formula & system & method & remark & result \\
\hline
amorphous SiO2 with 4.1 OH per nm² & bis(ethylcyclopentadienyl)ruthenium adsorbed on a full inhibitor layer of pivalic acid (bound by tBuCOOH + OH* → C5H9O2* + H2O; 2.8 per nm²), 1.45 nm² cell, gas at 10 Pa & transition-state theory on HSE06-D3(BJ)//r2SCAN+rVV10 & not checked against measurements; one patch of a glass that a learned potential made; the slab has a lower form; with estimated vibrations & lg θ$_{eq}$ for molecular adsorption at 250 °C, with no reactions considered -8.9 \\
clean (110) surface of molybdenum & reaction [C6H5N]H* + GaMe3 → [C6H5N]GaMe2* + CH4 (GaMe3 = trimethylgallium) at a full inhibitor layer of aniline (bound by aniline → C6H6N* + ½ H2; 2.6 per nm²), 1.54 nm² cell & r2SCAN+rVV10 & - & Bader partial charge on the reacting N atom in the transition-state structure -1.31 e; Bader partial charge on the reacting H atom in the transition-state structure 0.33 e; Bader partial charge on the reacting Ga atom in the transition-state structure 1.40 e; Bader partial charge on the reacting C atom in the transition-state structure -0.40 e \\
GaAs & Li interstitial (Li$_{\mathrm{i}}$), charge +1, no free-carrier scattering, 1e20 defects/cm³ & HSE06 (partly with r2SCAN force constants) + T-matrix and Boltzmann transport & the same calculation in r2SCAN missed its lab check on dopants that give free carriers; the defect's scattering is probably a little low & κ$_{lat}$ at 300 K with boundary scattering (L = 20 nm) 6.35 W/m-K; κ$_{lat}$ at 300 K with boundary scattering (L = 100 nm) 14.0 W/m-K; κ$_{lat}$ at 300 K with boundary scattering (L = 1000 nm) 27.1 W/m-K \\
a-In–Ga–Zn–O with cation ratio In:Ga:Zn = 1:3:6 & Zn atom (bonded to 4 O; 3.77 Å from the defect) at an O vacancy holding one H (charge +1; as H on metal; the missing O was bonded to 2 Ga and 2 Zn; nearest metals Ga at 1.8 Å, Ga at 2.3 Å, Zn at 2.3 Å, Zn at 2.5 Å and Zn at 3.2 Å) & LAK on r2SCAN geometries & such values missed their lab check; a learned potential made the glass & zinc-67 quadrupolar coupling C_Q 22.9 MHz \\
bare a-InGaZnO$_4$ & surface In atom (bonded to 4 O, and to F of the adsorbate; 4.1 Å below the adsorbate-free surface's top heavy atom) beside reacted HF (split into F (on In and Zn) and H (on O)), coverage 0.86 per nm² & r2SCAN+rVV10 & one small patch, and a learned potential made the glass; other products may be lower & smallest bonded In–O distance 2.07 Å; longest In–O bond length 2.34 Å; r(In_surf–F_ads) 2.13 Å \\
baddeleyite-type HfO$_2$ & Ir interstitial (Ir$_{\mathrm{i}}$), in its lowest form at each charge & HSE06 hybrid DFT & not checked against measurements & ε(+1/-1) − E$_{VBM}$ at ΔV/V = -1.5% (hydrostatic) 4.279 eV; ε(+1/-1) − E$_{VBM}$ at ΔV/V = +1.5% (hydrostatic) 4.298 eV; (+1/-1) charge transition level above the VBM at -2% biaxial strain in the (001) plane 4.292 eV; (+1/-1) charge transition level above the VBM at +2% biaxial strain in the (001) plane 4.300 eV; (+1/-1) charge transition level above the VBM at -1% strain under uniaxial stress along [100] 4.240 eV; (+1/-1) charge transition level above the VBM at +1% strain under uniaxial stress along [100] 4.327 eV \\
magnesium- and hafnium-codoped wurtzite GaN, with 8.33% and 8.33% of cation sites occupied, respectively & (0001) film at 0% biaxial strain, one quasi-random Ga40Mg4Hf4N48 cell & r2SCAN+rVV10 & not checked against measurements & square of the thickness-mode electromechanical coupling factor k$_t$ 4.4 % \\
unsupported monoclinic θ-Al$_2$O$_3$(100) film (C2/m, 6 cation layers) & indexed on a 11.8 × 2.9 × 5.6 Å cell, 2×1 cell, with 3 H2O taken up on each face per 33 Å² cell & LDA on r2SCAN+rVV10 geometries & not checked against measurements & total energy minus the energies of α-phase bulk (corundum, R$\bar{3}$c) and isolated H$_2$O at 0 K 6.6 meV per cation; energy of the crystal that it was cut from relative to the bulk α (corundum, R-3c) phase 127.8 meV per cation \\
bare Si(100), with buckled dimers (p(2×2)) & C atom (bonded to H, 2 C and Ru; one of 9 alike) of intact adsorbed RuCp2, coverage 0.85 per nm² & PBEsol ΔSCF on r2SCAN+rVV10 geometries & its lab check passed, but had no case like this; partly dissociated, with a bond stretched by over 18% & C 1s core ionization energy (relative to the vacuum level of the surface with no adsorbate, calibrated using one experimental peak) 290.05 eV \\
gas-phase reaction AlCl2F → AlClF + Cl & - & ωB97M(2)//PBE0-D3(BJ) & not checked against measurements & enthalpy of reaction at 298 K 479.2 kJ mol⁻¹ \\
pristine ruthenium (0001) substrate & C atom (in C5H4; bonded to 2 C, and to 3 Ru of the surface) of the adsorbed product of the step C5H5* → C5H4* + H* (earlier: Cp is adsorbed alone), coverage 0.99 per nm² & PBEsol ΔSCF on r2SCAN+rVV10 geometries & its lab check passed, but had no case like this; the product may have lower forms & C 1s binding energy (referenced to the Fermi level, calibrated to one measured line) 283.98 eV \\
a-Si$_3$N$_4$ slab terminated by NH$_2$ (4.3 nm⁻²) and NH (4.3 nm⁻²) & reaction N-H* + HfCl4 → N-HfCl3* + HCl at a full inhibitor layer of 1,2,4-triazole (bound by triazole + NH2* → C2H2N3* + NH3; 3.4 per nm²), 1.16 nm² cell & r2SCAN+rVV10 & one patch of a glass that a learned potential made; the slab has a lower form & Bader partial charge on the reacting N atom in the transition-state structure -2.15 e; Bader partial charge on the reacting H atom in the transition-state structure 0.37 e; Bader partial charge on the reacting Hf atom in the transition-state structure 2.48 e; Bader partial charge on the reacting Cl atom in the transition-state structure -0.44 e \\